First-principles data

RuAl(110) with 6.0 Cl per nm² on its terrace, etch step *AlCl2 + *Cl → AlCl3(g) (the Al is an adatom, and takes Cl from the terrace), 1.00 nm² cell by r2SCAN+rVV10 (remark: not checked against measurements; its electronic state is in doubt; r2SCAN+rVV10's magnetism here may be an artefact) -> reaction energy (to the separated products) 2.46 eV, reaction energy (to the adsorbed products, before desorption) 0.22 eV, desorption energy of the gaseous product 2.24 eV, reaction energy (to the adsorbed product in its lowest form found) 0.14 eV, desorption energy of the gaseous product (from its lowest adsorbed form found) 2.32 eV